DFT results

| crystal | space group | functional | reflectivity for light of wavelength 450 nm [%] | reflectivity for light of wavelength 550 nm [%] | reflectivity for light of wavelength 633 nm [%] | reflectivity for light of wavelength 650 nm [%] |
|---|---|---|---|---|---|---|
| tetragonal Ir2AlB2 | I4/mmm | r²SCAN | 39 | 30 | 33 | 35 |
| corundum-type Tl2O3 | - | r²SCAN | 21 | 21 | 21 | 21 |
| tetragonal RbMnTe2 | I-4m2 | r2SCAN+rVV10 | 23 | 14 | 8 | 7 |
| cubic Cu3Al | Pm-3n | r²SCAN | 65 | 69 | 58 | 57 |
| tetragonal HfTaN | P4/nmm | r²SCAN | 35 | 53 | 58 | 59 |
| BaIr2Sn2 | I4/mmm | r²SCAN | 47 | 47 | 42 | 42 |
| tetragonal ZrPd4Zn2In | P4/mmm | r²SCAN | 49 | 43 | 40 | 42 |
| orthorhombic LaNiAg2 | Cmcm | r²SCAN | 48 | 53 | 55 | 55 |